We ran PBEsol on HSE06 geometries on a defect pair of Si incorporated on the Ga sublattice and a Ga vacancy (SiGa–VGa) in hexagonal GaN (charge 0, spin 1, about C1 symmetry, nucleus: Ga with 4 N at 1.93 to 1.95 Å, 1.93 Å from the atom with the most spin) (remark: the ground state is unsure) and found that its quadrupole coupling eQVzz/h of ⁶⁹Ga is 7.08 MHz and its net spin on the atom (in its Voronoi cell) is 0.002 electrons.

When Mn incorporated on the Ga sublattice (MnGa) in beta-Ga2O3 (charge +1, spin 3/2, on the Ga site with 6 O at a mean 2.00 Å, about Cs symmetry, nucleus: Ga with 6 O at 1.92 to 2.13 Å, 3.1 Å from the atom with the most spin, mean of 2 alike) is calculated with DD-PBE0 on HSE06 geometries, the quadrupole coupling eQVzz/h of ⁶⁹Ga is 10.9 MHz and the net spin on the atom (in its Voronoi cell) is 0.003 electrons.

When a defect pair of Si incorporated on the Ga sublattice and F at an interstitial site (Si(Ga)–F(i)) in InGaZnO4 (indium gallium zinc oxide) in P2/m, no. 10 (Ga and Zn ordered in rows, charge +1, spin 1/2, about C1 symmetry, nucleus: Ga with 4 O at 1.82 to 1.86 Å, 1.82 Å from the atom with the most spin) is calculated with HSE (remark: a lower, rearranged state exists), the quadrupole coupling eQVzz/h of ⁶⁹Ga is -16.7 MHz, the field-gradient asymmetry η is 0.78, the net spin on the atom (in its Voronoi cell) is -0.009 electrons, the net s spin on the atom (in its PAW sphere) is -0.005 electrons, the net p spin on the atom (in its PAW sphere) is -0.008 electrons and the net d spin on the atom (in its PAW sphere) is 0.003 electrons.